First-principles data

Formula	Space group	Functional	Remark	Formation energy from the elements [eV/atom]
MgHg₂Te₃	Cc, No. 9	WC	doubtful: it includes the strain energy of another functional's geometry	-0.34
Ni₈Ge	I4/mmm, No. 139	DFT (PBEsol)	-	-0.13
BeMg6Te7	R3	DFT (PBEsol)	-	-0.74
Mo₂SnB	R3m, No. 160	DFT (PBEsol)	-	-0.15